Calculated properties

Crystal; Symmetry; System; Functional; Remark; Result
RuAl; Pm-3m; free-standing 0.63 nm thick (110) film, 3 atomic layers, with 7.9 Cl atoms/nm² adsorbed in an ordered layer on the top face, 300 K, current along [1-10]; r²SCAN; "not checked against measurements; magnetic here, unlike the bulk, perhaps spuriously; functionals differ widely on its moments; the adsorbed atoms are so close that they probably repel and overlap"; "ballistic conductance per width 3.58 G₀/nm; ballistic conductance per cross-sectional area 0.438 ×10¹⁵ S/m²; ratio to the bulk's ballistic conductance per area 0.322; ratio to the bulk's conductivity (at the same constant relaxation time) 0.257; share of the ballistic conductance in the majority spin channel 49 %; ratio to the clean film's ballistic conductance (along the same crystal direction) 0.511"
Ag; Fm-3m; free-standing (111) nanofilm (thickness 4.03 nm), 17 atomic layers, 300 K, current along [1-21]; PBEsol + non-self-consistent spin-orbit coupling on rescaled r2SCAN geometries; not checked against measurements; "ballistic conductance per width 43.7 G₀/nm; ballistic conductance per cross-sectional area 0.850 ×10¹⁵ S/m²; ratio to the bulk's ballistic conductance per area 0.960; ratio to the bulk's conductivity (at the same constant relaxation time) 0.934"
Rh; Fm-3m; free-standing (100) nanofilm (thickness 0.76 nm), 4 atomic layers, 300 K, current along [011]; RPBE on rescaled r2SCAN geometries; "not checked against measurements; functionals differ widely on its moments"; "ballistic conductance per width 20.0 G₀/nm; ballistic conductance per cross-sectional area 2.01 ×10¹⁵ S/m²; ratio to the bulk's ballistic conductance per area 0.889; ratio to the bulk's conductivity (at the same constant relaxation time) 0.619; share of the ballistic conductance in the majority spin channel 42 %"
TiN; Fm-3m; free-standing 0.85 nm thick (100) film, 4 atomic layers, 300 K, current along [011]; r²SCAN; not checked against measurements; "ballistic conductance per width (Fermi level shifted by -0.2 eV) 11.4 G₀/nm; ballistic conductance per width (Fermi level shifted by -0.1 eV) 12.1 G₀/nm; ballistic conductance per width (Fermi level shifted by +0.1 eV) 15.1 G₀/nm; ballistic conductance per width (Fermi level shifted by +0.2 eV) 15.9 G₀/nm"
Ir; Fm-3m; free-standing 0.67 nm thick (111) film, 3 atomic layers, with 7.8 H atoms/nm² adsorbed in an ordered layer on the top face, 300 K, current along [10-1]; PBEsol on rescaled r2SCAN geometries; not checked against measurements; "ballistic conductance per width 12.9 G₀/nm; ballistic conductance per cross-sectional area 1.50 ×10¹⁵ S/m²; ratio to the bulk's ballistic conductance per area 0.736; ratio to the bulk's conductivity (at the same constant relaxation time) 0.573; ratio to the clean film's ballistic conductance (along the same crystal direction) 0.705"
CoSi; P213; free-standing (100) nanofilm (thickness 0.66 nm), 12 atomic layers, both faces Co/Si-terminated and cut 1.32 Å above the next Co/Si layer, 300 K, current along the more conductive in-plane <100> axis; PBEsol on rescaled r2SCAN geometries; "not checked against measurements; functionals differ widely on its moments"; "ballistic conductance per width 4.02 G₀/nm; ballistic conductance per cross-sectional area 0.474 ×10¹⁵ S/m²; ratio to the bulk's ballistic conductance per area 6.26; ratio to the bulk's conductivity (at the same constant relaxation time) 5.59; share of the ballistic conductance in the majority spin channel 49 %"
AlIr; Pm-3m; free-standing (100) nanofilm (thickness 0.75 nm), 5 atomic layers, both faces Al-terminated, 300 K, current along [011]; RPBE on rescaled r2SCAN geometries; not checked against measurements; "ballistic conductance per width 4.71 G₀/nm; ballistic conductance per cross-sectional area 0.482 ×10¹⁵ S/m²; ratio to the bulk's ballistic conductance per area 1.50; ratio to the bulk's conductivity (at the same constant relaxation time) 0.883; share of the ballistic conductance in the better-conducting spin channel 50 %"
NiAl; Pm-3m; free-standing 1.07 nm thick (111) film, 13 atomic layers, both faces Al-terminated, 300 K, current along [10-1]; RPBE on rescaled r2SCAN geometries; not checked against measurements; "ballistic conductance per width (Fermi level shifted by -0.2 eV) 10.7 G₀/nm; ballistic conductance per width (Fermi level shifted by -0.1 eV) 10.2 G₀/nm; ballistic conductance per width (Fermi level shifted by +0.1 eV) 10.1 G₀/nm; ballistic conductance per width (Fermi level shifted by +0.2 eV) 11.0 G₀/nm"
MoP; P-6m2; free-standing 0.48 nm thick (0001) film, 3 atomic layers, both faces Mo-terminated, 300 K, current along [1-100]; RPBE on rescaled r2SCAN geometries; not checked against measurements; "ballistic conductance per width (Fermi level shifted by -0.2 eV) 8.54 G₀/nm; ballistic conductance per width (Fermi level shifted by -0.1 eV) 7.72 G₀/nm; ballistic conductance per width (Fermi level shifted by +0.1 eV) 7.83 G₀/nm; ballistic conductance per width (Fermi level shifted by +0.2 eV) 8.29 G₀/nm"
PtSi; Pnma; free-standing (010) nanofilm (thickness 1.08 nm), 6 atomic layers, 300 K, current along [100]; r²SCAN; not checked against measurements; "ballistic conductance per width (Fermi level shifted by -0.2 eV) 5.23 G₀/nm; ballistic conductance per width (Fermi level shifted by -0.1 eV) 5.36 G₀/nm; ballistic conductance per width (Fermi level shifted by +0.1 eV) 5.71 G₀/nm; ballistic conductance per width (Fermi level shifted by +0.2 eV) 4.91 G₀/nm"
Nb; Im-3m; free-standing (110) nanofilm (thickness 0.7 nm), 3 atomic layers, 300 K, current along [1-1-1]; PBEsol + non-self-consistent spin-orbit coupling on rescaled r2SCAN geometries; not checked against measurements; "ballistic conductance per width 13.5 G₀/nm; ballistic conductance per cross-sectional area 1.51 ×10¹⁵ S/m²; ratio to the bulk's ballistic conductance per area 0.786; ratio to the bulk's conductivity (at the same constant relaxation time) 0.726"
ScAl3; Pm-3m; free-standing (111) nanofilm (thickness 0.71 nm), 3 atomic layers, with 3.5 Cl atoms/nm² adsorbed in an ordered layer on the top face, 300 K, current along [10-1]; RPBE on rescaled r2SCAN geometries; not checked against measurements; "ballistic conductance per width 2.72 G₀/nm; ballistic conductance per cross-sectional area 0.294 ×10¹⁵ S/m²; ratio to the bulk's ballistic conductance per area 0.524; ratio to the bulk's conductivity (at the same constant relaxation time) 0.254; ratio to the clean film's ballistic conductance (along the same crystal direction) 0.841"
TaAs; I41md; free-standing 1.12 nm thick (112) film, 10 atomic layers, unlike faces with the top one Ta-terminated, 300 K, current along [11-1]; RPBE on rescaled r2SCAN geometries; "not checked against measurements; functionals differ widely on its moments"; "ballistic conductance per width (Fermi level shifted by -0.2 eV) 1.38 G₀/nm; ballistic conductance per width (Fermi level shifted by -0.1 eV) 2.11 G₀/nm; ballistic conductance per width (Fermi level shifted by +0.1 eV) 2.61 G₀/nm; ballistic conductance per width (Fermi level shifted by +0.2 eV) 2.87 G₀/nm"
CoSi2; Fm-3m; free-standing (110) nanofilm (thickness 1.13 nm), 6 atomic layers, 300 K, current along [001]; RPBE on rescaled r2SCAN geometries; not checked against measurements; "ballistic conductance per width (Fermi level shifted by -0.2 eV) 6.04 G₀/nm; ballistic conductance per width (Fermi level shifted by -0.1 eV) 5.18 G₀/nm; ballistic conductance per width (Fermi level shifted by +0.1 eV) 7.04 G₀/nm; ballistic conductance per width (Fermi level shifted by +0.2 eV) 8.27 G₀/nm"
Au; Fm-3m; free-standing (111) nanofilm (thickness 4.05 nm), 17 atomic layers, 300 K, current along [10-1]; PBEsol on rescaled r2SCAN geometries; not checked against measurements; "ballistic conductance per width (Fermi level shifted by -0.2 eV) 46.0 G₀/nm; ballistic conductance per width (Fermi level shifted by -0.1 eV) 46.5 G₀/nm; ballistic conductance per width (Fermi level shifted by +0.1 eV) 47.3 G₀/nm; ballistic conductance per width (Fermi level shifted by +0.2 eV) 47.8 G₀/nm"
ZrN; Fm-3m; free-standing (111) nanofilm (thickness 0.66 nm), 5 atomic layers, both faces Zr-terminated, 300 K, current along [1-21]; RPBE on rescaled r2SCAN geometries; not checked against measurements; "ballistic conductance per width 5.16 G₀/nm; ballistic conductance per cross-sectional area 0.600 ×10¹⁵ S/m²; ratio to the bulk's ballistic conductance per area 0.537; ratio to the bulk's conductivity (at the same constant relaxation time) 0.175; share of the ballistic conductance in the majority spin channel 23 %"